Q: What does r²SCAN give for an O atom (bonded to 3 In and 1 Zn at 2.01 to 2.23 Å) in amorphous InGaZnO4 of low density (5.24 g/cm³) (defect-free, quenched sample 4) (remark: such values missed their lab check; a learned potential made the glass)?
A: The ¹⁷O quadrupole coupling constant (C_Q) is 3.12 MHz and the ηQ is 0.18.

Task: estimate the harmonic transition-state theory on RPBE//rev-vdW-DF2 result for the reaction Ti(CH3CH(CH3)O)2N* + H* → Ti(CH3CH(CH3)O)N* + CH3CH(CH3)OH* on N/Ti-terminated TiN(100) (remark: the saddle is only one stage's, and another may be higher; DFT didn't follow the whole path).
Answer: log10 of the forward rate constant in s⁻¹ at 200 °C, per site at unit coverages -7.0, log10 of the forward rate constant in s⁻¹ at 300 °C, per site at unit coverages -3.6 and log10 of the forward rate constant in s⁻¹ at 400 °C, per site at unit coverages -1.1

Task: estimate the LAK + Boltzmann transport with a constant relaxation time result for CaIn (space group No. 139) (crystal structure from r2SCAN) (remark: the same calculation in r2SCAN missed its lab check on Hall coefficients for a constant mean free path; a component's sign depends on the scattering that is assumed; so anisotropic that a polycrystal's value can lie far from the mean).
Answer: weak-field ordinary Hall coefficient at 295 K with the magnetic field along the a axis 0.405 ×10⁻¹⁰ m³/C, ordinary weak-field Hall coefficient at 295 K with the field along the c axis (negative for electron-like carriers) -0.277 ×10⁻¹⁰ m³/C and direction-averaged initial slope dρ_H/dB of the ordinary Hall resistivity at 295 K (negative if electron-like) 0.178 ×10⁻¹⁰ m³/C

Q: What does r²SCAN on r²SCAN+rVV10 geometries give for an unsupported 3-cation-layer Hf0.5Zr0.5O2 (101) slab cleaved from the centrosymmetric orthorhombic Pbcn phase (pristine surface, alternating planes of hafnium and zirconium, indexed using lattice parameters 4.9, 5.7 and 5.2 Å) (remark: not checked against measurements; the film left that phase as it relaxed, and what it became depends on the search)?
A: The slab energy in excess of the bulk crystal divided by the total area of both surfaces is 1.305 J m-2, the energy above the bulk monoclinic (P21/c) polymorph is 1218.0 meV per cation and the absolute vacuum-level difference between the two surfaces is 0.03 eV.

Q: What does r²SCAN+rVV10 give for gadolinium- and titanium-doped Pca2_1 Hf0.5Zr0.5O2 with the two dopants on 6.25% and 3.12% of the cation sites respectively and 1.56% of the O sites vacant for charge compensation (no applied stress, one SQS realization with cell contents Zr15Hf14Gd2TiO63)?
A: The Gd effective coordination number is 6.9, the average length of bonds to Gd is 2.304 Å, the Hf effective coordination number is 6.7, the average length of bonds to Hf is 2.129 Å, the Zr effective coordination number is 6.6 and the average length of bonds to Zr is 2.144 Å.

Q: What does HSE06 give for Pca2₁ HfO2 with 12.5% Lu on cation sites, compensated by vacancies on 3.12% of O sites (cell and ions relaxed to zero stress, single Hf28Lu4O62 SQS cell, single-domain state, 1 along the long axis, 3 along P measured from the fluorite phase) (remark: not checked against measurements)?
A: The d33 is -0.5 pm/V, the d31 is 0.5 pm/V, the d32 is -2.4 pm/V, the d15 is 2.2 pm/V, the d24 is 7.4 pm/V and the d33,f with in-plane substrate clamping, along c is -1.14 pm/V.

Q: What does PBEsol give for r-TiO2 (rutile phase) ((001) film biaxially strained by 0%, I212121 structure, indexed on the parent rutile cell with a ≤ b) (remark: the same calculation in PBEsol on the r2SCAN+rVV10 structure missed its lab check; its symmetry isn't settled)?
A: The optical dielectric constant along the a axis is 7.29, the ε^∞_bb is 7.29 and the c-axis electronic dielectric constant is 8.80.

Task: estimate the CCSD(T) with measured sublimation enthalpies result for the reaction MoH2(EtCp)2(g) + 14 H2O(g) → Mo(s) + 14 CO(g) + 24 H2(g).
Answer: change in enthalpy on reaction, ΔH, at 298 K 17.37 eV

Q: What does ωB97M-V/SMD//B3LYP-D4 give for aqueous Ge-Sn scission with F⁻ as the etching species (Ge(OH)3-SnH3 cluster for GeSn) (microsolvated by 3 extra waters, 1 mol/L etchant, associative route) (remark: this method missed its lab check)?
A: The gas-phase ΔEel part of the activation Gibbs energy at 25 °C is -98.6 kJ mol⁻¹, the continuum solvation contribution to the Gibbs energy of activation at 25 °C is 140.1 kJ mol⁻¹, the ΔZPVE term in ΔG‡ (25 °C) is 1.3 kJ mol⁻¹, the ΔH‡_thermal (25 °C, excl. ZPE) is -7.0 kJ mol⁻¹ and the entropic contribution (−TΔS‡) to the Gibbs free energy of activation at 25 °C is 72.3 kJ mol⁻¹.

Task: estimate the r²SCAN+rVV10 result for the etch step (*N)2SiF2 + HCl(g) → (*N)SiClF2 + *NH (HCl breaking the Si-N back bond; once the site has reacted with 1 HF) on non-crystalline Si3N4 with areal densities of 4.3 fluorine atoms/nm² and 4.3 NH groups/nm² (cleavage of the 1.72 Å bond of the Si initially coordinated by F at 1.58 and 1.58 Å and N at 1.72 and 1.74 Å, cell area 1.16 nm²) (remark: one patch of a glass that a learned potential made; one site of one small amorphous model; the surface is metastable, as it has a lower form).
Answer: energy of the highest occupied state of the initial slab, referenced to vacuum -6.28 eV and lowest unoccupied level of the slab relative to the vacuum level before reaction -2.10 eV

Task: estimate the ωB97M-V//r²SCAN+rVV10 result for the etch step (*O)SiF3 + H2O(g) → *OH + SiF3(OH)(g) (H2O breaking the last Si-O back bond; once the site has reacted with 2 HF) on amorphous SiO2 with an OH coverage of 4.1 nm⁻² (initial bond lengths at one Si site: Si–F 1.57, 1.57, 1.57 Å, Si–O 1.59 Å, cell area 1.45 nm²) (remark: r2SCAN+rVV10 missed its lab check on barriers; one patch of a glass that a learned potential made; one site of one small amorphous model; the surface is metastable, as it has a lower form).
Answer: activation energy Ea, referenced to the adsorbed state 1.55 eV, ETS − E_separated reactants 0.76 eV and reverse reaction barrier with the products still adsorbed 1.08 eV

Task: estimate the LAK ΔSCF on r²SCAN geometries result for an O atom (bonded to 3 Al at 1.76 to 1.89 Å; 3.7 Å into the amorphous Al2O3 from the electrode's outer plane) in a stack of Ru/a-Al2O3/Ru junction with (0001)-oriented electrodes (remark: atoms' shifts narrowly missed their lab check; one small model of the interface; the stack has a lower, rebuilt form; the oxide's binding energies are probably too high).
Answer: O 1s binding energy relative to the Fermi level, calibrated to one measured line 531.81 eV